La2CoSn [R3m], +1.6% biaxial strain in the (11-20) plane, other dimensions held / GGA-PBEsol / N(E) within ~0.2 eV of E_F: 0.922 states/eV per atom / mean carrier speed at the Fermi energy: 2.365 10⁵ m/s / strain energy: 4.097 meV atom⁻¹ / direction-averaged in-plane stress σ_ip (positive for tension): 1.568 GPa
cubic GaRuGe [No. 216] / r²SCAN / N(E) within ~0.2 eV of E_F: 0.544 states/eV per atom / mean carrier speed at the Fermi energy: 7.259 10⁵ m/s
cubic Cu₄TiLi [No. 216] / BEEF-vdW / N(E) within ~0.2 eV of E_F: 0.784 states/eV per atom
MgSc2Au [P4/mmm] / HSE03+SOC / N(E) within ~0.2 eV of E_F: 0.564 states/eV per atom / mean carrier speed at the Fermi energy: 5.012 10⁵ m/s
orthorhombic Ni₃S [No. 63], under biaxial strain of +3% in the (001) plane / OFR2 / N(E) within ~0.2 eV of E_F: 1.055 states/eV per atom
cubic CuV₃N [No. 221] / optB86b-vdW / N(E) within ~0.2 eV of E_F: 1.032 states/eV per atom
orthorhombic Cu₂PdTi [No. 59] / HSE / N(E) within ~0.2 eV of E_F: 0.449 states/eV per atom
V5Fe [P4/mmm], on the lattice of Ta5Fe / MS2 (remark: doubtful) / N(E) within ~0.2 eV of E_F: 1.090 states/eV per atom / near-E_F spin polarization: -12.34 % / maximum atom-resolved spin moment: 2.759 Bohr magnetons